Within r2SCAN+rVV10, the Sn2Ca3GeTe6 (01-13) surface [P-3m1, No. 164] is found to have a surface energy per unit area of 0.41 J/m^2. Within r²SCAN, the B2AsP (110) surface [Pna21, No. 33] is found to have a surface energy per unit area of 1.46 J/m^2. Within r²SCAN, the K2NiF4-type HfSr2O4 (001) surface is found to have a surface energy per unit area of 0.94 J/m^2. Within r²SCAN, the (110) surface of LaCu3Ni4O12 [Im-3] is found to have a surface energy per unit area of 1.31 J/m^2. Within r²SCAN, the intermetallic Co2OsAl3 (10-13) surface [P-3m1, No. 164] is found to have a surface energy per unit area of 2.59 J/m^2. the Pt7Ru8ReVSc15 (11-20) surface [R3m, No. 160] was studied in GGA-PBEsol, where its surface energy per unit area equals 2.01 J/m^2. Within r2SCAN+rVV10, the Hg2AgBa2CsTe2Se2F2 (061) surface [Cm, No. 8] (remark: perhaps lowered by a distortion) is found to have a surface energy per unit area of 0.47 J/m^2. Within r²SCAN, the (10-13) facet of molybdenum nitride MoN [P63/mmc, No. 194] is found to have a surface energy per unit area of 2.21 J/m^2. The (211) surface of HfW2N4 [Pnnm] was studied in r²SCAN, where its surface energy per unit area equals 2.38 J/m^2. the Ca8Ga12O27 (21-31) surface [R3m, No. 160] was studied in r²SCAN, where its surface energy per unit area equals 1.23 J/m^2. The (11-20) facet of zirconium iridium aluminum germanide Zr2Ir3AlGe [R3m, No. 160] was studied in GGA-PBEsol, where its surface energy per unit area equals 2.06 J/m^2. Within r²SCAN, the intermetallic Fe2Ga (110) surface [I4/mmm, No. 139] is found to have a surface energy per unit area of 1.64 J/m^2. the intermetallic Sc2ZrRe5 (40-41) surface [R-3m, No. 166] was studied in r²SCAN, where its surface energy per unit area equals 2.81 J/m^2. Within GGA-PBEsol, the (110) facet of tantalum tungsten nitride Ta35WN18 [Cm, No. 8] is found to have a surface energy per unit area of 3.10 J/m^2. Within r²SCAN, the (20-21) surface of ScAlHf2N2 [P63/mmc] is found to have a surface energy per unit area of 1.76 J/m^2. The (111) facet of radium indium protactinium oxide Ra2InPaO6 [Fm-3m, No. 225] was studied in r²SCAN (remark: may be polar), where its surface energy per unit area equals 1.67 J/m^2. Within r²SCAN, the (101) facet of rubidium cadmium oxide Rb2CdO2 [I4/mmm, No. 139] is found to have a surface energy per unit area of 0.31 J/m^2. Within r²SCAN, the (001) surface of Li2Sc3Zr5N9 [Pm] is found to have a surface energy per unit area of 0.54 J/m^2. Within r²SCAN, the intermetallic KCuAu4 (221) surface [Cmmm, No. 65] is found to have a surface energy per unit area of 0.80 J/m^2. Within r²SCAN, the (10-11) facet of scandium molybdenum nitride ScMoN2 [P63/mmc, No. 194] is found to have a surface energy per unit area of 1.22 J/m^2. the intermetallic Ta24Os5Ir3 (321) surface [Im-3, No. 204] was studied in GGA-PBEsol, where its surface energy per unit area equals 3.26 J/m^2. The (102) facet of scandium indium hafnium oxide ScInHfO5 [Pnma, No. 62] was studied in r²SCAN, where its surface energy per unit area equals 0.86 J/m^2. The (001) facet of lead lutetium bismuth telluride PbLu6Bi9Te24 [Cm, No. 8] was studied in r2SCAN+rVV10, where its surface energy per unit area equals 0.14 J/m^2. Within r²SCAN, the intermetallic MnSn (211) surface [Pnma, No. 62] is found to have a surface energy per unit area of 0.70 J/m^2. The (31-3) facet of silver mercury indium sulfide AgHg2InS4 [Cm, No. 8] was studied in r2SCAN+rVV10, where its surface energy per unit area equals 0.41 J/m^2. Within r2SCAN+rVV10, the AcSCl (201) surface [Pnma, No. 62] is found to have a surface energy per unit area of 0.50 J/m^2. Within r2SCAN+rVV10, the Pt2SbP7F24 (21-31) surface [R3m, No. 160] is found to have a surface energy per unit area of 0.12 J/m^2. Within r²SCAN, the (11-1) facet of titanium tin oxide Ti3SnO8 [P2, No. 3] is found to have a surface energy per unit area of 1.18 J/m^2. The (11-21) surface of Au2Al3O6 [P-62m] was studied in r²SCAN, where its surface energy per unit area equals 1.10 J/m^2. The (001) facet of tantalum tungsten silicide TaWSi4 [P4/mmm, No. 123] was studied in r²SCAN, where its surface energy per unit area equals 2.44 J/m^2. Within r2SCAN+rVV10, the (111) facet of rhodium zinc antimonide RhZnSb [Fm-3m, No. 225] is found to have a surface energy per unit area of 1.17 J/m^2. the SnPbKRbBr2Cl4 (-111) surface [P-1, No. 2] was studied in r2SCAN+rVV10, where its surface energy per unit area equals 0.23 J/m^2.